{"formula": "Bi2Ti4O11", "sg": "C2/m", "case": "Pb_Bi defect, substituted fraction x = 1/4", "xc": "DFT-PBE", "remark": "doubtful", "total spin magnetic moment of the cell [μB]": 0.334, "max. atomic spin moment ms [μB]": 0.046}
{"formula": "Mg3Al2N4", "sg": "C2/c", "case": "neutral V_Al defect, 36-atom simulation cell", "xc": "DFT (LDA)", "total spin magnetic moment of the cell [μB]": 2.986, "max. atomic spin moment ms [μB]": 0.454}
{"formula": "MgCr2S4", "sg": "Fd-3m", "case": "Pd_Cr defect, 25% Pd substitution", "xc": "DFT-PBEsol", "remark": "doubtful: the moment doesn't fit the electron count, so bands are partly filled on this k-mesh", "total spin magnetic moment of the cell [μB]": 8.308, "max. atomic spin moment ms [μB]": 2.784}
{"formula": "LaGaO3", "sg": "Imma", "case": "neutral V_La defect, 30-atom simulation cell", "xc": "DFT-r2SCAN", "total spin magnetic moment of the cell [μB]": 3, "max. atomic spin moment ms [μB]": 0.608}
{"formula": "ordered In0.875Ga0.125N", "sg": "P3m1", "case": "neutral V_In defect (site 1 of 7), 48-atom simulation cell", "xc": "PBE+D3", "total spin magnetic moment of the cell [μB]": 3.009, "max. atomic spin moment ms [μB]": 0.644}
{"formula": "Ba2ZrSnO6", "sg": "P4/mmm", "case": "In_Ba defect, 12.5% In substitution", "xc": "DFT (LDA)", "total spin magnetic moment of the cell [μB]": 1}
{"formula": "CdZnSeTe", "sg": "R3m", "case": "Al_Zn defect, 25% Al substitution", "xc": "DFT-PBE", "remark": "doubtful", "total spin magnetic moment of the cell [μB]": 0.141, "max. atomic spin moment ms [μB]": 0.013}
{"formula": "willemite-II Si3N4", "case": "Al_Si defect, 16.7% Al substitution", "xc": "DFT-PBEsol", "remark": "doubtful", "total spin magnetic moment of the cell [μB]": 0.228, "max. atomic spin moment ms [μB]": 0.022}